First-principles data

Formula; Case; Method; Average V–O bond length [Å]; Average V–S bond length [Å]; Closest intermolecular H···H contact [Å]; Shortest intermolecular d(S···H) [Å]; Shortest intermolecular d(O···H) [Å]; Shortest intermolecular d(V···C) [Å]
solid V(S2CNEt2)2O; molecular crystal, space group P21/c, 4 formula units per primitive cell; rev-vdW-DF2; 1.611; 2.405; 2.03; 2.77; 2.43; 4.11